DFT results

formula & space group & method & average volume per atom [Å³/atom] \\
\hline
InTaSe$_{2}$ & P-6m2, hexagonal & SevenNet-0 (machine-learned potential) & 24.2 \\